Calculated properties

The P–F complex (P_N–F_i) in wurtzite GaN (charge 0, spin 1/2, about Cs symmetry, nucleus: Ga with 3 N at 1.92 to 1.95 Å, 1 F at 2.11 Å and 1 P at 2.35 Å, 2.35 Å from the atom with the most spin) was studied in r2SCAN on HSE06 geometries (remark: this charge is never the stable one; the isotropic part lacks core polarization; in a test radical the isotropic part was over 25% off the all-electron value), where its Fermi contact term for ⁶⁹Ga equals 10.6 MHz and its dipolar hyperfine coupling T(⁶⁹Ga) (A∥ = A_iso + 2T) equals 20.2 MHz.